Simulation summary

According to DFT (r2SCAN), YAgSn2 in P4/mmm has an Y 4d electron count per atom (filled states) of 2.4, an occupied Y 4d band center relative to the Fermi level of -2.53 eV, an Ag 4d electron count per atom (filled states) of 9.8, an occupied Ag 4d band center relative to the Fermi level of -4.99 eV, a Sn 5s electron count per atom (filled states) of 1.5 and an occupied Sn 5s band center relative to the Fermi level of -7.42 eV.
According to DFT (r2SCAN), monoclinic Al4Am3LaO12 in C2, #5 has a La 5d electron count per atom (filled states) of 1.2, a DOS-weighted average of E − E_VBM over occupied La 5d states of -4.50 eV, a La 4f electron count per atom (filled states) of 0.2, a DOS-weighted average of E − E_VBM over occupied La 4f states of -3.52 eV, an Al 3p electron count per atom (filled states) of 0.6 and a DOS-weighted average of E − E_VBM over occupied Al 3p states of -5.80 eV.